Simulation summary

Si(100)-(2×1):Cl surface (one Cl per dimer atom) after substitution of F for Cl at 3.4 sites/nm², recoil ejection of SiF from the surface, kick along the outward normal to the group SiF as a whole, which has 3 Si-Si bonds to the surface and whose Si lies 1.93 Å below the highest atom, 1.18 nm² cell at 0 K, one trajectory after a recoil of 8.091 eV by r2SCAN molecular dynamics => E_kin,⊥(SiF) at t = 9.19 fs 7.09 eV, E_kin,⊥(SiF) at t = 19.33 fs 4.93 eV, E_kin,⊥(SiF) at t = 31.72 fs 2.92 eV, E_kin,⊥(SiF) at t = 47.55 fs 2.16 eV, E_kin,⊥(SiF) at t = 66.97 fs 1.64 eV, E_kin,⊥(SiF) at t = 85.9 fs 1.18 eV
WSi2 [I4/mmm], chemical (antisite) disorder, long-range order parameter 0.76, where 1 is ordered and 0 random by DFT-PBEsol => N(EF) 0.30 states/(eV atom), excess energy per atom over the defect-free crystal 0.286 eV atom⁻¹
the gas-phase reaction Si(CH2tBu)(NMe2)3 → Si(NMe2)3 + CH2tBu by ωB97M-V//PBE0-D3(BJ) => bond dissociation enthalpy at 298 K 381.2 kJ mol⁻¹, Gibbs free energy of reaction at 298 K and 1 bar 310 kJ mol⁻¹, Gibbs free energy of reaction at 500 K and 1 bar 262 kJ mol⁻¹, Gibbs free energy of reaction at 700 K and 1 bar 214 kJ mol⁻¹
Cu2O(100) model of the Cu native oxide, with 5.6 bridging OH sites per nm², reaction Mo(cht)(CO)3 → Mo(cht)(CO)2* + CO (Mo(cht)(CO)3 = tricarbonyl(cycloheptatriene)molybdenum), 1.43 nm² cell, gas at 10 Pa by transition-state theory on optB88-vdW//r2SCAN+rVV10 (remark: r2SCAN+rVV10 missed its lab check on sticking probabilities) => kB T² d ln k/dT for the reaction from the adsorbed state at 250 °C 1.43 eV, log10 k_fwd (k_fwd in s⁻¹, adsorbed reactant) at 250 °C -1.6, log10 of the backward rate constant (s⁻¹) at 250 °C 8.1, log10 of the reactive sticking probability at 250 °C -11.1
rutile GeO2 [P4_2/mnm], vacancy–vacancy defect pair (V_Ge–V_O), charge -2, atom: Ge with 5 O at 1.73 to 1.94 Å, 2.1 Å from the defect by DFT-r2SCAN => ground-state partial charge on germanium from Bader analysis 2.49 e, shift in the QTAIM atomic charge of Ge from its value in the defect-free crystal -0.09 e
alpha-GaN, vacancy–vacancy defect pair (V_Ga–V_N), charge +3, spin 3/2, about Cs symmetry, nucleus: Ga with 4 N at 1.93 to 1.95 Å, 1.93 Å from the atom with the most spin, mean of 2 alike by r2SCAN on HSE06 geometries (remark: a state with opposed spins is lower; the ground state is unsure) => e²qQ/h for ⁶⁹Ga -9.16 MHz, spin-up minus spin-down electron count in the atom's Voronoi cell -0.006 electrons
gaseous AuMe(NH3), name: ammine(methyl)gold by B2GP-PLYP-D3(BJ)//ωB97X-D3(BJ) (remark: not checked against measurements) => first vertical ionization energy 8.55 eV, IP_ad 8.44 eV
dissociation of adsorbed CHCHCCCH2CHC into adsorbed CCHCH2CCCHC and H on Ir(111) by harmonic transition-state theory on rev-vdW-DF2 (remark: this method missed its lab check on barriers) => decadic logarithm of the forward rate coefficient in s⁻¹ at 200 °C 5.9, decadic logarithm of the forward rate coefficient in s⁻¹ at 300 °C 7.2, decadic logarithm of the forward rate coefficient in s⁻¹ at 400 °C 8.2, log10 of the reverse rate constant in s⁻¹ at 300 °C, per site at unit coverages 8.3